First-principles data

When CCHC(C)O(ads) → CCC(C)O(ads) + H(ads) on the Mo(110) surface is calculated with harmonic transition-state theory on r2SCAN+rVV10//rev-vdW-DF2 (remark: the same calculation in rev-vdW-DF2 missed its lab check on barriers), the base-10 logarithm of the forward reaction rate constant in s⁻¹ at 200 °C is 4.1, the base-10 logarithm of the forward reaction rate constant in s⁻¹ at 300 °C is 5.7, the base-10 logarithm of the forward reaction rate constant in s⁻¹ at 400 °C is 6.8 and the log10(k_rev/s⁻¹) at 300 °C, per site at unit coverages is 4.2.
We ran PBEsol (partly with r2SCAN force constants) + T-matrix and Boltzmann transport on B on Sb's site in zinc-blende GaSb [F-43m] (charge -2, no free-carrier scattering, 1e20 defects/cm³) (remark: the same calculation in r2SCAN missed its lab check on dopants that give free carriers; the defect's scattering is probably a little low; the host's gap nearly or wholly closes in this functional) and found that its lattice thermal conductivity κL at 200 K is 26.5 W m⁻¹ K⁻¹, its lattice thermal conductivity κL at 400 K is 14.4 W m⁻¹ K⁻¹ and its lattice thermal conductivity κL at 600 K is 9.50 W m⁻¹ K⁻¹.
We ran PBE0-D3(BJ)/SMD//B3LYP-D4 on H3PO4-mediated Si–N bond cleavage in the Si(NH2)2F-NHSiH3 cluster model of SiN_x in water (with 6 extra explicit water molecules and 1 M etchant, via an associative route) (remark: this method missed its lab check; in ωB97M-V/SMD it lies below a neighboring minimum, so is no barrier from that side) and found that its ΔG‡ of TS5 measured from the separated reactants (H-transfer step, 25 °C) is -77.1 kJ/mol.
When Ir dissolved interstitially in a-SiCN:H with 39% H (-1 charge state, Fermi level at the middle of the gap, averaged over supercells using the most stable site in each) is calculated with r2SCAN+rVV10 on r2SCAN geometries (remark: not checked against measurements; the glass is a bond-switching model), the heat of solution relative to bulk Ir is 1.94 eV and the solution energy (atomic Ir reference) is -5.64 eV.
We ran rev-vdW-DF2 on substitutional Ti at a site 3.0 Å below the Ru(10-10) surface (remark: this method missed its lab check on pure metals) and found that its substitution energy E_sub (Ti on the Ru site, elemental solid reference states) is -1.33 eV and its energy of the impurity at this site relative to the same kind of site 4.6 Å deep (negative means more stable here) is -0.23 eV.
We ran r2SCAN on r2SCAN+rVV10 geometries on a surface Si atom (bonded to 3 N, and to Cl of the adsorbate; 0.2 Å below the adsorbate-free surface's top heavy atom) beside the adsorbed product of the step HfCl3* → HfCl2* + Cl* (earlier: HfCl4 dissociates at its bond to Cl) on bare β-Si3N4(0001) (coverage 0.67 per nm²) (remark: the surface is metastable, as it has a lower form; the product may have lower forms) and found that its Si Bader charge (ground state) is 3.03 e and its Q_Bader of Si (final state, incl. core-hole charge) is 2.88 e.
When In-doped wurtzite AlN with In on 8.33% of cation sites (σ = 0, single SQS configuration, Al44In4N48) is calculated with DFT-PBEsol (remark: not checked against measurements), the a lattice parameter is 3.146 angstrom and the lattice constant c is 5.048 angstrom.
We ran B3LYP-D4/C-PCM on the first transition state in the aqueous cleavage of the Si-O bond of Si(OH)3-OCH3 (a cluster model of deposited SiO2) by OH⁻ (3 further explicit waters, etchant at 1 mol/L, associative path; at this point: Si-O forms) and found that its silicon–oxygen separation along the bond to the leaving group is 1.674 angstrom, its magnitude of the unstable-mode frequency is 177 cm⁻¹, its r(Si–O, forming) is 2.387 angstrom and its entering group–reaction centre–leaving group angle is 175 deg.
We ran HSE06 on r2SCAN geometries on a Ga atom (bonded to 4 O at 1.81 to 1.86 Å) in amorphous InGaZnO4 of low density (5.24 g/cm³) (defect-free, quenched sample 7) (remark: such values missed their lab check; a learned potential made the glass) and found that its ⁷¹Ga quadrupole coupling constant (C_Q) is 11.9 MHz.
When one He atom in a-SiBCN (8 at.% H, Si28B24N54C8H10 supercell) (most favorable site in one cell, center to nearest glass atom 2.6 Å before insertion, shortest contact after insertion 2.60 Å for He–H, no thermal motion) is calculated with r2SCAN+rVV10 (remark: the glass is a bond-switching model), the q_Bader(He) is -0.02 e, the largest shift in position of a host atom is 0.01 angstrom and the host strain energy is 0.00 eV.
When the ligand transfer F* + HI → I* + HF, which hands I to a top Zn atom (originally bonded to 4 F and 1 O) on fluorinated wurtzite ZnO(10-10), with 11.9 F per nm² (1.34 nm² cell) is calculated with transition-state theory on rev-vdW-DF2//r2SCAN+rVV10 (remark: r2SCAN+rVV10 missed its lab check on barriers; the surface is metastable, as it has a lower form), the log10 of the reaction rate per free site (s⁻¹) from the gas at 1 Torr and 150 °C is 3.8, the log10 of the reaction rate per free site (s⁻¹) from the gas at 1 Torr and 250 °C is 3.4, the log10 of the reaction rate per free site (s⁻¹) from the gas at 1 Torr and 350 °C is 3.2, the log10 k (k in s⁻¹) at 150 °C, starting from the adsorbed state is 11.3, the log10 k (k in s⁻¹) at 250 °C, starting from the adsorbed state is 11.4 and the log10 k (k in s⁻¹) at 350 °C, starting from the adsorbed state is 11.5.
When gaseous InCl2(OCH2CF3) (name: dichloro(2,2,2-trifluoroethoxo)indium) is calculated with ωB97M-V//ωB97X-D3(BJ), the In 5s AO contribution to the excess-electron MO (optimized anion) is 40 %, the Cl 3p AO contribution to the excess-electron MO (optimized anion) is 22 %, the In 5p AO contribution to the excess-electron MO (optimized anion) is 21 %, the O 2p AO contribution to the excess-electron MO (optimized anion) is 8 %, the residual weight of the relaxed anion's extra-electron orbital after projecting out the occupied free-atom shells is 6 % and the root-mean-square radius of the excess electron's orbital at the optimized anion geometry is 2.1 angstrom.
When an O atom (bonded to 2 In and 1 Ga; 2.95 Å from the defect) at an O vacancy holding one H (charge -1; as H on metal; the missing O was bonded to 1 In and 2 Ga; nearest metals Ga at 1.9 Å, Ga at 2.1 Å, In at 2.2 Å, In at 3.5 Å and Ga at 3.7 Å) in amorphous In-Ga oxide (In:Ga = 1:1) is calculated with DFT-r2SCAN (remark: not checked against measurements; a learned potential made the glass; metals trap two of the electrons, and in HSE06 such forms are almost never as stable as charge +1; without the cell's charged background, about 0.2 eV higher per unit of positive charge; with the core hole its sign may differ), the initial-state O 1s core-level shift (CLS) from the mean O binding energy in the defect-free film is 0.00 eV and the initial-state ΔBE(O 1s) vs. the same atom without the defect is -0.04 eV.
We ran r2SCAN+rVV10 on tetrakis(dimethylamido)hafnium adsorbed on a full inhibitor layer of acetic acid (bound by AcOH → C2H3O2* + ½ H2; 7.4 per nm²), less one molecule per cell, on bare W(110) (1.48 nm² cell) and found that its nearest molecule-to-inhibitor H-H distance is 2.16 angstrom, its h(Hf) of the precursor above the uppermost heavy atom of the unperturbed layer is 4.2 angstrom and its adsorbate net charge from Bader analysis is 0.01 e.
When the cobalt interstitial (Co(i)) in monoclinic hafnium oxide (charge +1, spin 1, about Ci symmetry, nucleus: O with 1 Co at 2.00 Å and 3 Hf at 2.09 to 2.17 Å, 2.0 Å from the atom with the most spin, mean of 2 alike) is calculated with PBEsol on HSE06 geometries, the Fermi contact hyperfine coupling a_iso of ¹⁷O is -12.6 MHz, the b(¹⁷O) in A∥ = a + 2b is -3.78 MHz, the CQ(¹⁷O) is -2.16 MHz and the atomic spin population (Voronoi partitioning) is 0.047 electrons.
We ran ωB97M-V without VV10//ωB97X-D3(BJ) on gaseous VS2 (name: vanadium disulfide) and found that its net dipole moment is 4.76 D.
We ran r2SCAN-D4//PBE0-D3(BJ) on the gas-phase reaction Ti(SiMe3)(OMe)3 → Ti(OMe)3 + SiMe3 (remark: not checked against measurements) and found that its bond dissociation enthalpy at 298 K is 195.7 kJ/mol.
When gaseous GeMe3(OAc)⁻ (doublet, in loosely held pieces, anion of: (acetato)trimethylgermane) is calculated with ωB97X-D3(BJ) (remark: the ion is at best metastable), the energy of zero-point vibrations is 4.325 eV.
When the reaction RuCpEt(CO)2 → Ru(C5H5)Et(CO)* + CO (RuCpEt(CO)2 = dicarbonyl(cyclopentadienyl)(ethyl)ruthenium) at a full inhibitor layer of (dimethylamino)trimethylsilane (bound by SiMe3(NMe2) + H* → SiC3H9* + C2H7N; 2.8 per nm²) on amorphous SiO2 with 4.1 OH per nm² (1.45 nm² cell, gas at 10 Pa) is calculated with transition-state theory on r2SCAN+rVV10 (remark: not checked against measurements; from a constrained structure, not a true saddle; one patch of a glass that a learned potential made; the slab has a lower form; with estimated vibrations), the log10 of the pre-exponential factor for the reaction from the adsorbed state in s⁻¹ at 250 °C is 13.1 and the base-10 logarithm of the unimolecular rate constant from the adsorbed state in s⁻¹ at 250 °C is -31.8.
We ran optB88-vdW//rev-vdW-DF2 on the reaction Rh(CH3CH(CH2)CH3)F* → RhF* + CH3CH(CH2)CH3* on Al/Rh-terminated RhAl(110) (remark: the same calculation in rev-vdW-DF2 missed its lab check; further bonds break past the saddle) and found that its energy barrier for the surface reaction from the adsorbed initial state is 0.76 eV.
When interstitial W in zinc-blende GaAs [F-43m] (with the pure elements as reservoirs) is calculated with DFT-HSE06 (remark: a lower state may be missing; a hybrid suits this metal reservoir poorly; not checked against measurements), the formation energy with the Fermi level at midgap is 4.97 eV, the stable charge state q at midgap EF is 1 e, the defect formation energy of the +3 charge state for EF at the valence band edge is 3.81 eV, the defect formation energy of the +2 charge state for EF at the valence band edge is 3.84 eV, the defect formation energy of the +1 charge state for EF at the valence band edge is 4.30 eV and the defect formation energy of the 0 charge state for EF at the valence band edge is 5.20 eV.
We ran detailed balance with unit sticking on r2SCAN+rVV10//rev-vdW-DF2 on C6H6 adsorbed on Si-terminated C54-TiSi2(111) (remark: the same calculation in rev-vdW-DF2 missed its lab check on binding energies) and found that its lg(k_des/s⁻¹) at T = 200 °C is 10.5, its lg(k_des/s⁻¹) at T = 300 °C is 11.2 and its lg(k_des/s⁻¹) at T = 400 °C is 11.7.
When breakdown of Al(CH3)2 already adsorbed on copper (111) into Al(CH3)* and CH3* is calculated with RPBE//rev-vdW-DF2 (remark: this method puts whole depositions too far uphill), the surface reaction energy ΔE, each adsorbate in its own cell is 0.44 eV.
We ran r2SCAN+rVV10 on a (001)-oriented SrRuO3/P4mm-PbTiO3/SrRuO3 heterostructure with SrO-terminated electrodes under short-circuit boundary conditions (TiO2-terminated film of 25 cation planes, cubic perovskite SrRuO3 electrodes coherently strained to the film, sharp interfaces, monodomain) (remark: this method missed its lab check; sensitive to spin; carriers spilled into the film in r2SCAN+rVV10, so barriers and fields reflect a pinned band edge, not the interface; includes any change in the interface's bonding) and found that its ΔΦB for electrons (P away from electrode − P toward electrode) is 2.05 eV, its change in electron Schottky barrier height on polarization reversal, scaled to a thick film (P away from minus toward the electrode) is 3.16 eV and its effective screening length of the metal–ferroelectric interface is 0.152 angstrom.
We ran PBE0-D3(BJ)//ωB97X-D3(BJ) on gaseous BF2(NH2) (name: aminodifluoroborane) (remark: not checked against measurements) and found that its ionization energy (adiabatic) is 10.85 eV.
When reacted SiH2I2 (split into HISi (on Ir and O), OH (with O from the slab, with no bond to the surface) and I (on Ir)) on Ir(111), with a quarter layer of O in fcc hollows (2×2) (coverage 0.98 per nm²) is calculated with r2SCAN on r2SCAN+rVV10 geometries (remark: other products may be lower), the work function after adsorption is 5.19 eV.
We ran transition-state theory on rev-vdW-DF2 on r2SCAN+rVV10 geometries on H2O/porous graphene (one molecule, free-standing sheet, one C6 ring removed, 6 rim atoms with one H each) (remark: not checked against measurements; rough, by a factor of ten or more; no tunnelling) and found that its log10 of the number of permeation-barrier crossings per pore per second from feed gas at 1 bar and 25 °C is -13.8 and its log10 of the number of permeation-barrier crossings per pore per second from feed gas at 1 bar and 400 °C is -3.4.
We ran ωB97M-V/SMD//B3LYP-D4 with 12 explicit outer waters on MoO2F2(OH)2³⁻ (aq) (octahedral, S = 1/2) and found that its net IAO charge on the outer-sphere waters is -0.90 e.
When an O atom (neighbours In at 2.15 Å (which has 4 O), In at 2.17 Å (5 O), In at 2.23 Å (4 O); 4.99 Å from the defect) with the most spin in its sphere at an O vacancy (charge +1; the missing O was bonded to 2 In and 2 Zn; nearest metals Zn at 2.1 Å, Zn at 2.2 Å, In at 2.3 Å, In at 2.6 Å and Zn at 3.3 Å) in amorphous oxide of In and Zn in the atomic ratio 1:2 is calculated with DFT-r2SCAN (remark: a learned potential made the glass; it may ionize in a larger cell; this form is never the stable one in HSE06), the s-orbital spin population in the atom's PAW sphere is 0.013 electrons and the p spin population ρp inside the atom's PAW sphere is 0.132 electrons.
We ran ωB97M-V/SMD//B3LYP-D4 on the aqueous cleavage of the Si-O bond of Si(CH2SiH3)(OH)2-OSiH3 (a cluster model of a low-k film or a silane's monolayer) by acid hydrolysis with H3O⁺ (with 3 extra explicit water molecules and 1 M etchant, via an associative route) (remark: this method missed its lab check; probably too high, as the hydronium must stay beside the bond) and found that its ΔG of the reactant complex vs. separated reactants (25 °C) is 33.6 kJ/mol, its ΔG at 25 °C from the separated reactants to the first transition state (Si–O bond formation with hydrogen transfer) is 98.5 kJ/mol, its relative Gibbs energy of the intermediate adduct (25 °C, separated reactants taken as zero) is 80.0 kJ/mol, its relative Gibbs energy of TS2 (Si-O cleavage and H transfer, 25 °C, separated reactants = 0) is 90.9 kJ/mol and its relative Gibbs energy of the post-reaction complex (25 °C, separated reactants as zero) is 51.4 kJ/mol.
When a free-standing (112) film of 2 cation layers cut from anatase (I41/amd) TiO2 (bare) is calculated with PBEsol on r2SCAN+rVV10 geometries (remark: not checked against measurements; these methods wrongly put other TiO2 phases below rutile), the energy of the bulk counterpart above bulk rutile (P42/mnm) is -63.4 meV per cation.
We ran rev-vdW-DF2 on the band of the antisymmetric deformation of CH3 bonded to C (mixed with the scissor of CH2 bonded to C and N; antisymmetric deformation of CH3 bonded to N; 7 modes per cell) at the reacting site after the step O-H* + Hf(NEtMe)4 → O-Hf(NEtMe)3* + HNEtMe on Si(100)-2×1 saturated with one OH and one H per dimer (OH groups aligned on one side of the row) (lateral cell size 1.2 nm²) (remark: not checked against measurements; the product may have lower forms) and found that its surface-normal component of the infrared intensity per cell is 11 km/mol.